crystal; symmetry; functional; mean plasma frequency [eV]
Pr4Rh3Cu; Pmm2; r²SCAN+rVV10, from the Fermi surface; 3.80